{"compound": "formation of InCl2 and GeH3Cl from InCl3 and GeH3 via gas-phase abstraction", "method": "PBE0-D3(BJ)//ωB97X-D3(BJ)", "remark": "the same calculation in ωB97M-V missed its lab check on activation energies", "298 K activation enthalpy for the doublet channel measured from the separated-reactant asymptote [kJ/mol]": -19.1}